{"formula": "stannite-type Cu2CoSnS4", "xc": "r2SCAN meta-GGA", "bulk modulus B_0 [GPa]": 78}
{"formula": "potassium silver fluoride K2Ag2F9", "sg": "No. 12", "xc": "r2SCAN+rVV10", "remark": "the magnetic order is undecided", "highest magnetic moment on any atom [μ_B]": 0.75, "saturation magnetization [T]": 0.00, "ferromagnetic stabilization energy relative to the lowest competing magnetic order [meV per magnetic atom]": 0.0}